Computed values

Within rVV10, CaAuSb(11-20) surface (space group P63mc, #186) (4.6 Å film) is found to have an E_vac − E_VBM of 3.89 eV.